α-quartz SiO2 (P3221), N on O's site next to interstitial F, charge 0, C1 symmetry | RPBE at r²SCAN's lattice | bond length N-F (at the defect) 1.448 Å